formula; symmetry; case; functional; remark; result
Ga₆Se₇; P2₁/m; +1.5% equibiaxial strain in (001), other strain components zero; DFT-PBEsol; -; "energy relative to the unstrained cell 3.404 meV/atom; mean in-plane stress, positive in tension 1.873 GPa"
RuCoNi₂Al₄; R-3m; +1.6% (0001) biaxial strain; PET-OMat-S (machine-learned potential); -; "energy relative to the unstrained cell 6.901 meV/atom; mean in-plane stress, positive in tension 5.459 GPa"
BaSb₂; P2₁/m; uniaxial [001] strain of +2.4%; PET-MAD-S 1.6 (machine-learned potential); doubtful: it relaxed to a cell whose proportions differ from the given one's by over 8%; "energy relative to the unstrained cell 1.728 meV/atom; uniaxial stress, positive in tension 0.638 GPa"
Zn2SeTe; R3m; -3% biaxial strain in the (0001) plane; DFT-PBE; -; "energy relative to the unstrained cell 16.61 meV/atom; mean in-plane stress, positive in tension -3.376 GPa"
MnFe₃Ni₁₂; P4/mmm; +0.8% (001) biaxial strain; MEAM (force field); -; "energy relative to the unstrained cell 1.187 meV/atom; mean in-plane stress, positive in tension 2.089 GPa"
YZr2Ni3Al3; Imm2; +2.4% biaxial strain in the (001) plane; MACE-MPA-0 (machine-learned potential); -; "energy relative to the unstrained cell 10.22 meV/atom; mean in-plane stress, positive in tension 3.893 GPa"
PbSnO₂; P4mm; +2.4% (001) biaxial strain; DFT (LDA); -; "energy relative to the unstrained cell 9.378 meV/atom; mean in-plane stress, positive in tension 3.561 GPa"
SnPtS₄; P3m1; uniaxial ε_[11-20] = -2.4%, ε_⊥ = 0; PBE+D3(BJ); -; "energy relative to the unstrained cell 6.165 meV/atom; uniaxial stress, positive in tension -3.982 GPa"
MnFe₂Pd₃Ni₆; Pmm2; +2.4% (001) biaxial strain; PET-OMat-S (machine-learned potential); -; "energy relative to the unstrained cell 8.685 meV/atom; mean in-plane stress, positive in tension 4.408 GPa"
Ga₂AlAs₃; Imm2; uniaxial ε_[010] = +1.6%, ε_⊥ = 0; DFT-PBEsol; -; "energy relative to the unstrained cell 2.345 meV/atom; uniaxial stress, positive in tension 2.052 GPa"
Sc₂VN₃; P-3m1; uniaxial ε_[11-20] = +3.6%, ε_⊥ = 0; PET-OMAD-S (machine-learned potential); -; "energy relative to the unstrained cell 17.39 meV/atom; uniaxial stress, positive in tension 15.04 GPa"
Mg₂Pd₃O₈; P6₃mc; [1-100], [0001] shear strain component = +2.25%; PET-OMAD-S (machine-learned potential); -; "energy relative to the unstrained cell 0.719 meV/atom; shear stress 0.939 GPa"
MnBr2; -; sheet, +1% biaxial strain in its plane; MACE-MPA-0 (machine-learned potential); -; "energy relative to the unstrained cell 1.206 meV/atom; mean in-plane stress, positive in tension 0.430 N/m"
4H-SiC; -; [11-20], [1-100] shear strain component = +3.6%; DFT (LDA); -; "energy relative to the unstrained cell 8.121 meV/atom; shear stress 7.086 GPa"
Ti₆CN₅; C2/m; +3% equibiaxial strain in (001), other strain components zero; PET-OMat-S (machine-learned potential); -; "energy relative to the unstrained cell 32.62 meV/atom; mean in-plane stress, positive in tension 16.67 GPa"
ordered In₀.₅Ga₀.₅As; P3m1; -1.5% (0001) biaxial strain; PET-OMat-S (machine-learned potential); -; "energy relative to the unstrained cell 4.587 meV/atom; mean in-plane stress, positive in tension -1.909 GPa"
TiTaCo₆; P4/mmm; uniaxial [100] strain of -1.5%; SevenNet-0 (machine-learned potential); -; "energy relative to the unstrained cell 0.703 meV/atom; uniaxial stress, positive in tension -1.224 GPa"
RuNiGa2; P4/mmm; +3% shear strain between [100] and [001]; DFT (r2SCAN); doubtful: it includes the strain energy of another functional's geometry; energy relative to the unstrained cell 3.929 meV/atom
InGa₂N₃; Cm; -3% equibiaxial strain in (001), other strain components zero; DFT-PBEsol; -; "energy relative to the unstrained cell 30.88 meV/atom; mean in-plane stress, positive in tension -13.16 GPa"
NbWSe₄; C2/m; +2% (100) biaxial strain; PBE+D3(BJ); -; "energy relative to the unstrained cell 9.971 meV/atom; mean in-plane stress, positive in tension 3.863 GPa"
Ga₂NP; P3m1; -3% (0001) biaxial strain; revPBE; doubtful: it includes the strain energy of another functional's geometry; energy relative to the unstrained cell 26.69 meV/atom
Si₃GeN₄SeO; P1; +1.5% (100) biaxial strain; CHGNet 0.3.0+D3(BJ) (machine-learned potential); -; "energy relative to the unstrained cell 3.444 meV/atom; mean in-plane stress, positive in tension 2.816 GPa"
ordered InP₀.₆As₀.₄; I-4m2; uniaxial [100] strain of +1%; GFN1-xTB (tight binding); -; "energy relative to the unstrained cell 0.466 meV/atom; uniaxial stress, positive in tension 0.586 GPa"
AlInO₃; R3c; uniaxial [11-20] strain of -4.5%; DFT (LDA); -; "energy relative to the unstrained cell 19.73 meV/atom; uniaxial stress, positive in tension -13.82 GPa"
TiSiC2; P3m1; -1% biaxial strain in the (0001) plane; DFT (LDA); -; "energy relative to the unstrained cell 2.971 meV/atom; mean in-plane stress, positive in tension -4.248 GPa"
Hf₂ZrS₆; -; ultrathin sheet, -2% equibiaxial in-plane strain; DFT-PBEsol; doubtful; energy relative to the unstrained cell 9.920 meV/atom
ordered Sn₀.₅Ge₀.₅O₂; Pmn2₁; -3% equibiaxial strain in (010), other strain components zero; rigid-ion Morse (force field); -; "energy relative to the unstrained cell 35.90 meV/atom; mean in-plane stress, positive in tension -19.23 GPa"
ordered Hf₀.₅Zr₀.₅O₂; Cmmm; uniaxial [001] strain of +2%; PET-OMAD-S+D3(BJ) (machine-learned potential); -; "energy relative to the unstrained cell 5.295 meV/atom; uniaxial stress, positive in tension 6.892 GPa"
Mn₂GaAl₂Ge; P4mm; +1.6% (001) biaxial strain; MACE-MPA-0 (machine-learned potential); -; "energy relative to the unstrained cell 3.462 meV/atom; mean in-plane stress, positive in tension 2.229 GPa"
Ge2SiN4; I-42d; -2% biaxial strain in the (001) plane; MACE-MPA-0 (machine-learned potential); -; "energy relative to the unstrained cell 7.597 meV/atom; mean in-plane stress, positive in tension -5.293 GPa"
InAl5N6; P3m1; -2.4% biaxial strain in the (0001) plane; PET-OMAD-S (machine-learned potential); -; "energy relative to the unstrained cell 16.73 meV/atom; mean in-plane stress, positive in tension -10.21 GPa"
Ga₂Al₄PAs₅; P3m1; [0001], [1-100] shear strain component = +2.4%; DFT-PBEsol; -; "energy relative to the unstrained cell 1.320 meV/atom; shear stress 0.786 GPa"